First-principles data

Calculations on the tetragonal InGaAs2 (100) [zincblende (110)]/tetragonal CdGeAs2 (110) heterojunction with r²SCAN+rVV10 (remark: not checked against measurements) yield a valence band lineup (InGaAs2 measured from CdGeAs2) of 0.03 eV and a conduction band lineup (InGaAs2 measured from CdGeAs2) of 0.15 eV.